First-principles data

Sr2CdWO6 (space group P21/c) by r2SCAN meta-GGA => density 6.90 g/cm³, energy above competing phases -6 meV/atom, cohesive energy 5.60 eV/atom
Nb7Fe6 μ phase by r2SCAN+rVV10 => density 8.45 g/cm³, energy above competing phases 10 meV/atom, cohesive energy 5.94 eV/atom, states at Fermi level 0.73 per eV per atom
BaC2O2N4·3H2O (space group P21/c) by r2SCAN+rVV10 => density 2.71 g/cm³, energy above competing phases 157 meV/atom, cohesive energy 4.60 eV/atom
PSe (space group P21/c) by r2SCAN+rVV10 => density 3.46 g/cm³, energy above competing phases -24 meV/atom, cohesive energy 3.21 eV/atom
ZnInSiAs3 (space group Cm) by r2SCAN+rVV10 => density 5.12 g/cm³, energy above competing phases 34 meV/atom, cohesive energy 3.32 eV/atom
Os2Zn2B (space group Cmcm) by r2SCAN meta-GGA => density 13.71 g/cm³, energy above competing phases 169 meV/atom, cohesive energy 5.05 eV/atom, states at Fermi level 0.53 per eV per atom
YReB4 (space group Pbam) by r2SCAN+rVV10 => density 8.55 g/cm³, energy above competing phases -16 meV/atom, cohesive energy 6.91 eV/atom, states at Fermi level 0.26 per eV per atom
BaLa2Te4 (space group Pnma) by r2SCAN meta-GGA => density 5.72 g/cm³, energy above competing phases 2 meV/atom, cohesive energy 4.66 eV/atom